Calculations on a Si dangling bond (backed by three Si, a centre of the Pb family) near the interface of SiO$_{2}$/Si(001) (0.9 Å into the Si from interface 1, total charge 0, reaction: Si-Cl + H2O → Si-OH + HCl) with HISS (remark: one path at one site in one model; not checked against measurements) yield an E$_{rel}$ of the initial state (ref. charge-neutral passivated site alone and free H$_{2}$O) of -0.03 eV.
Calculations on a Cl atom (bonded to 3 W of the surface) of reacted SiH3Cl (split into SiH3 (on W) and Cl (on W)) on bare W(110) (coverage 0.88 per nm²) with r²SCAN ΔSCF on r²SCAN+rVV10 geometries (remark: not checked against measurements; other products may be lower) yield a ΔBE(Cl 2p3/2) vs. Cl bonded to Si in SiH$_{3}$Cl(g) (adsorbate-free surface work function Φ added) of -1.74 eV, a Cl 2p3/2 BE shift, initial-state part (adsorbate-free surface WF added, reference: Cl bonded to Si in gas-phase SiH$_{3}$Cl) of 1.85 eV and a Cl 2p3/2 BE shift due to final-state effects, referenced to Cl bound to Si in SiH$_{3}$Cl vapor (WF of the adsorbate-free surface added to the BE) of -3.59 eV.